Computed values

Within transition-state theory on HSE06-D3(BJ)//r2SCAN+rVV10, the reaction Hf(NMe2)4 → HfC8H24N4(H)* (in which the surface's O-H bond parts, with what it took from the surface in brackets; Hf(NMe2)4 = tetrakis(dimethylamido)hafnium) at a full inhibitor layer of 1-hexyne (bound by BuCCH + OH* → C6H9* + H2O; 5.0 per nm²) on amorphous HfO<sub>2</sub> with 6.7 OH/nm² (1.19 nm² cell, gas at 10 Pa) (remark: not checked against measurements; a higher saddle may lie on the way; a product has no bond to the surface, and might desorb; an unconfirmed saddle; one patch of a glass that a learned potential made; the inhibitors move aside, over an unknown barrier; the product can fall back, so it assumes a further step that takes 1 s; with estimated vibrations) is found to have a log10 of the net rate per site in s⁻¹, ignoring competing reactions (150 °C) of -48.7, a log10 of the net rate per site in s⁻¹, ignoring competing reactions (250 °C) of -43.4 and a log10 of the net rate per site in s⁻¹, ignoring competing reactions (350 °C) of -39.8.
Tetrakis(ethylmethylamido)hafnium adsorbed on amorphous SiO<sub>2</sub> functionalized with 4.1 Si-CH<sub>3</sub> groups per square nanometer (1.45 nm² cell) was studied in r2SCAN+rVV10 (remark: one patch of a glass that a learned potential made; the slab may have a lower form), where its shortest distance from the molecule's H to the surface's H equals 2.14 Å and its net Bader charge of the adsorbed molecule equals 0.02 e.
Within transition-state theory on r2SCAN+rVV10, MoCl5 adsorbed on a full inhibitor layer of butanethiol (bound by BuSH + NH2* → C4H9S* + NH3; 3.4 per nm²) on Si(100)-(2×1), with one NH2 and one H on each dimer, and every NH2 on the same side of the row (1.18 nm² cell) (remark: not checked against measurements; with estimated vibrations) is found to have a Arrhenius activation energy of molecular desorption (400 °C) of 0.52 eV, a log10 of the prefactor of molecular desorption in s⁻¹ (400 °C) of 16.5, a log10 of the rate constant of molecular desorption in s⁻¹ (250 °C) of 11.5 and a log10 of the rate constant of molecular desorption in s⁻¹ (400 °C) of 12.7.
The reaction Hf(NMe2)4 → C8H23HfN4* + H* (by C-H scission; Hf(NMe2)4 = tetrakis(dimethylamido)hafnium) at a full inhibitor layer of aniline (bound by aniline → C6H6N* + ½ H2; 3.9 per nm²), less one molecule per cell, on Cu (100), bare (1.01 nm² cell, gas at 10 Pa) was studied in transition-state theory on r2SCAN+rVV10 (remark: not checked against measurements; a product has no bond to the surface, and might desorb; assumes that the H is carried off; from a constrained structure, not a true saddle; the inhibitors move aside, over an unknown barrier; with estimated vibrations), where its log10 of the net rate per site in s⁻¹, ignoring competing reactions (150 °C) equals -8.6, its log10 of the net rate per site in s⁻¹, ignoring competing reactions (250 °C) equals -8.0 and its log10 of the net rate per site in s⁻¹, ignoring competing reactions (350 °C) equals -7.6.
The reaction Ru(cymene)(chd) → Ru(cymene)* + chd (Ru(cymene)(chd) = (1,3-cyclohexadiene)(p-cymene)ruthenium) on amorphous TiO2 with 4.1 OH per nm² (1.46 nm² cell, gas at 10 Pa) was studied in transition-state theory on HSE06-D3(BJ)//r2SCAN+rVV10 (remark: r2SCAN+rVV10 missed its lab check on sticking probabilities; a higher saddle may lie on the way; a lower path may exist; a spin crossing wasn't calculated; one patch of a glass that a learned potential made; the saddle covers only part of the step), where its Arrhenius activation energy of the reaction from the adsorbed state (250 °C) equals 1.51 eV, its log10 of the rate constant of the reaction from the adsorbed state in s⁻¹ (250 °C) equals -0.7, its log10 of the reverse rate constant in s⁻¹ (250 °C) equals 8.4 and its log10 of the reaction probability per collision (250 °C) equals -6.3.
Within optB88-vdW//r2SCAN+rVV10, (1,3-cyclohexadiene)(methylcyclopentadienyl)iridium adsorbed on amorphous Si<sub>3</sub>N<sub>4</sub> with 4.3 NH<sub>2</sub> and 4.3 NH per 100 Å² of surface (1.16 nm² cell) (remark: not checked against measurements; one patch of a glass that a learned potential made; the slab has a lower form) is found to have a molecular adsorption energy (negative if bound) of -1.08 eV.
Within transition-state theory on optB88-vdW//r2SCAN+rVV10, the reaction CoCp2 → C10H9Co* + H* (by C-H scission, and then H2O leaves to the gas, taking the surface's OH with it; CoCp2 = bis(cyclopentadienyl)cobalt) on disordered RuO2 layer on Ru(0001), with 3.8 OH per nm² (a model of ruthenium's native oxide) (1.57 nm² cell, gas at 10 Pa) (remark: r2SCAN+rVV10 missed its lab check on sticking probabilities; crowded by its periodic images; its electronic state is in doubt; one patch of a glass that a learned potential made; the adsorbed molecule is an ion) is found to have a Arrhenius activation energy of the reaction from the adsorbed state (250 °C) of 1.35 eV and a log10 of the rate constant of the reaction from the adsorbed state in s⁻¹ (250 °C) of -0.9.
Within transition-state theory on HSE06-D3(BJ)//r2SCAN+rVV10, MoO2Cl2 adsorbed on a full inhibitor layer of aniline (bound by aniline + OH* → C6H6N* + H2O; 3.3 per nm²) on hydroxylated (0001) surface of hexagonal La<sub>2</sub>O<sub>3</sub> with 10.0 OH groups per nm² (1.20 nm² cell, gas at 10 Pa) (remark: not checked against measurements; the slab has a lower form; the surface has many forms, and lower ones may exist; with estimated vibrations) is found to have a log10 of the equilibrium fractional coverage by the intact molecule, ignoring reactions (400 °C) of -6.7.
Within transition-state theory on optB88-vdW//r2SCAN+rVV10, MoCl5 adsorbed on a full inhibitor layer of butylsilane (bound by SiH3(nBu) → SiC4H11* + ½ H2; 4.7 per nm²) on W (110), bare (1.48 nm² cell, gas at 10 Pa) (remark: not checked against measurements; the adsorbed precursor is ionized, so this holds only at about one per cell; with estimated vibrations) is found to have a log10 of the equilibrium fractional coverage by the intact molecule, ignoring reactions (400 °C) of -3.7.
The reaction O-H* + Si3H8 → O-SiH2(SiH3)* + SiH4 on amorphous Al<sub>2</sub>O<sub>3</sub> with 7.2 OH/nm² (1.11 nm² cell, gas at 10 Pa) was studied in transition-state theory on HSE06-D3(BJ)//r2SCAN+rVV10 (remark: r2SCAN+rVV10 missed its lab check on sticking probabilities; includes a surface proton's move; one patch of a glass that a learned potential made; other bonds change too; the slab has a lower form; with estimated vibrations), where its Arrhenius activation energy of the reaction from the adsorbed state (250 °C) equals 0.97 eV.
The reaction MoO2Br* + H2 → MoHO2* + HBr on amorphous WO<sub>3</sub> with 4.1 OH·nm⁻² representing the native oxide on tungsten, following the surface reaction O-H* + MoO<sub>2</sub>Br<sub>2</sub> → O-MoO<sub>2</sub>Br* + HBr (1.46 nm² cell, gas at 10 Pa) was studied in transition-state theory on rev-vdW-DF2//r2SCAN+rVV10 (remark: not checked against measurements; one patch of a glass that a learned potential made), where its log10 of the net rate per site in s⁻¹, ignoring competing reactions (150 °C) equals -9.5, its log10 of the net rate per site in s⁻¹, ignoring competing reactions (250 °C) equals -7.1, its log10 of the net rate per site in s⁻¹, ignoring competing reactions (350 °C) equals -5.6 and its log10 of the net rate per site in s⁻¹, ignoring competing reactions (450 °C) equals -4.4.
Within transition-state theory on HSE06-D3(BJ)//r2SCAN+rVV10, the reaction C2H5O* + H2O → EtOH + OH* at a full inhibitor layer of ethanol (bound by EtOH + OH* → C2H5O* + H2O; 5.6 per nm²) on Cu<sub>2</sub>O(100) with 5.6×10¹⁴ cm⁻² bridging OH (copper native oxide model) (1.43 nm² cell, gas at 10 Pa) (remark: r2SCAN+rVV10 missed its lab check on layers' densities and losses) is found to have a Arrhenius activation energy of the reaction from the adsorbed state (250 °C) of 0.76 eV, a log10 of the rate constant of the reaction from the adsorbed state in s⁻¹ (250 °C) of 4.6, a log10 of the reverse rate constant in s⁻¹ (250 °C) of 9.5 and a log10 of the reaction probability per collision (250 °C) of -10.8.
Within HSE06-D3(BJ)//r2SCAN+rVV10, the reaction O-H* + HfCl4 → O-HfCl3* + HCl on rutile SnO<sub>2</sub>(110) terminated by 4.7 terminal and 4.7 bridging OH groups per nm² (1.29 nm² cell) (remark: r2SCAN+rVV10 missed its lab check on barriers; sensitive to the slab's thickness) is found to have an activation barrier (from the adsorbed state) of 0.86 eV and a transition-state energy (relative to the separated reactants) of -1.27 eV.
The initial uptake of tris(acetylacetonato)ruthenium with no inhibitor on bare Co(0001) versus amorphous Si3N4 with 4.3 NH2 and 4.3 NH per nm² (precursor at 10 Pa) was studied in transition-state theory on rev-vdW-DF2//r2SCAN+rVV10 (no better than guessing on published processes) (remark: this method missed its lab check on sticking probabilities; first steps on ideal surfaces, not a film's selectivity; one patch of a glass that a learned potential made; the slab has a lower form; this approach missed its lab check on selectivity; uptake on Co(0001) may be too high), where its log10 of the uptake rate on Co(0001) over that on Si3N4 (150 °C) equals 16.0, its log10 of the uptake rate on Co(0001) over that on Si3N4 (250 °C) equals 14.4 and its log10 of the uptake rate on Co(0001) over that on Si3N4 (350 °C) equals 13.3.
A full inhibitor layer of phenylphosphonic acid (bound by PhPO3H2 → PC6H6O3* + ½ H2) on clean TiN(100) (1.78 nm² cell, 4.5 molecules per nm²) was studied in r2SCAN+rVV10 (remark: this method missed its lab check on layers' densities and losses; its electronic state is in doubt), where its mean reaction energy per molecule equals -3.49 eV.
The reaction Hf(NMe2)4 → Hf(NMe2)3* + NMe2* (Hf(NMe2)4 = tetrakis(dimethylamido)hafnium) at a full inhibitor layer of (dimethylamino)trimethylsilane (bound by SiMe3(NMe2) → SiC5H14N* + ½ H2; 2.2 per nm²) on Ru (10-10), bare (0.92 nm² cell) was studied in r2SCAN+rVV10 (remark: not checked against measurements; an unconfirmed saddle; r2SCAN+rVV10's magnetism here may be an artefact; the inhibitors move aside, over an unknown barrier), where its transition-state energy (relative to the separated reactants) equals 1.12 eV and its shift of the transition-state energy by the inhibitor (inhibited less uninhibited surface, each at its best site) equals 5.13 eV.
The reaction Ge-H* + HfCp(NMe2)3 → Ge-Hf(C5H5)(NMe2)2* + HNMe2 (HfCp(NMe2)3 = (cyclopentadienyl)tris(dimethylamido)hafnium) on Si<sub>0.5</sub>Ge<sub>0.5</sub>(100)(2×1) at 1 ML H coverage (one H on each dimer atom) (1.22 nm² cell, gas at 10 Pa) was studied in transition-state theory on r2SCAN+rVV10 (remark: this method missed its lab check on sticking probabilities; one random arrangement of the alloy), where its Arrhenius activation energy of the reaction from the adsorbed state (250 °C) equals 0.27 eV, its log10 of the prefactor of the reaction from the adsorbed state in s⁻¹ (250 °C) equals 12.6, its log10 of the rate constant of the reaction from the adsorbed state in s⁻¹ (250 °C) equals 10.0, its log10 of the reverse rate constant in s⁻¹ (250 °C) equals 10.9 and its log10 of the reaction probability per collision (250 °C) equals -3.5.
Within r2SCAN+rVV10, the reaction Ru(cymene)(chd) → C16H21Ru* + H* (by C-H scission; Ru(cymene)(chd) = (1,3-cyclohexadiene)(p-cymene)ruthenium) on Pt (111), bare (1.07 nm² cell) (remark: this method missed its lab check on barriers; a higher saddle may lie on the way; crowded by its periodic images; its electronic state is in doubt; the adsorbed molecule has a nearly broken bond) is found to have an activation barrier (from the adsorbed state) of 0.99 eV.
Tetrakis(dimethylamido)hafnium adsorbed on a full inhibitor layer of butanethiol (bound by BuSH + OH* → C4H9S* + H2O; 5.5 per nm²) on hydroxylated w-ZnO(0001) with 5.6 bridging OH nm⁻² (1.44 nm² cell) was studied in rev-vdW-DF2//r2SCAN+rVV10 (remark: not checked against measurements; the polar slab has an unscreened field), where its molecular adsorption energy (negative if bound) equals -0.48 eV.
Within transition-state theory on rev-vdW-DF2//r2SCAN+rVV10, the reaction [C4H9S]* + Ru(EtCp)2 → EtCp* + [C4H9S]Ru(EtCp) (Ru(EtCp)2 = bis(ethylcyclopentadienyl)ruthenium) at a full inhibitor layer of butanethiol (bound by BuSH → C4H9S* + ½ H2; 7.0 per nm²), less one molecule per cell, on Rh (111), bare (0.99 nm² cell, gas at 10 Pa) (remark: not checked against measurements; an inhibitor lifts off the surface, over an unknown barrier; from a constrained structure, not a true saddle; its electronic state is in doubt; r2SCAN+rVV10's magnetism here may be an artefact; the final products' energy is unknown; the reference layer relaxed to a lower form; with estimated vibrations) is found to have a log10 of the net rate per site in s⁻¹, ignoring competing reactions (150 °C) of -79.7, a log10 of the net rate per site in s⁻¹, ignoring competing reactions (250 °C) of -64.7 and a log10 of the net rate per site in s⁻¹, ignoring competing reactions (350 °C) of -54.5.
The reaction Ru(PhEt)* + H2 → Ru(H2)* + PhEt (with the co-reactant's H-H bond parted) on AlN(0001), with NH2 on three in four of the top Al atoms and NH3 on the rest, carrying the product of Ru(PhEt)(Et-chd) → Ru(PhEt)* + Et-chd (1.00 nm² cell) was studied in r2SCAN+rVV10 (remark: not checked against measurements; a higher saddle may lie on the way; a lower path may exist; the polar slab has an unscreened field; the precursor's own reaction is doubtful), where its transition-state energy (relative to the separated reactants) equals 0.85 eV.
MoO2Cl2 adsorbed on a full inhibitor layer of pyridine (bound by pyridine → C5H4N* + ½ H2; 5.2 per nm²) on bare TaN(100) (cubic, distorted) (1.54 nm² cell) was studied in r2SCAN+rVV10 (remark: the adsorbed precursor is ionized, so this holds only at about one per cell; the ideal slab's distortion is peculiar to this cell; the reference layer relaxed to a lower form), where its shortest distance from the molecule's Mo to an inhibitor's H equals 2.94 Å and its net Bader charge of the adsorbed molecule equals -0.71 e.
(tert-butylimido)tris(dimethylamido)tantalum adsorbed on a full inhibitor layer of aniline (bound by aniline → C6H6N* + ½ H2; 2.6 per nm²) on Mo (110), bare (1.54 nm² cell) was studied in rev-vdW-DF2//r2SCAN+rVV10 (remark: not checked against measurements), where its molecular adsorption energy (negative if bound) equals -0.81 eV.
Within r2SCAN+rVV10, the reaction MoCl5 → MoCl4* + Cl* at a full inhibitor layer of butanethiol (bound by BuSH → C4H9S* + H*; 4.4 per nm²) on bare NiSi(010), in the setting Pnma, whose b is the shortest axis (1.13 nm² cell) (remark: the slab has a lower form) is found to have a reacting Mo-Cl distance at the transition state of 3.10 Å, a reacting Mo-Si distance at the transition state of 5.17 Å and a reacting Cl-Si distance at the transition state of 2.79 Å.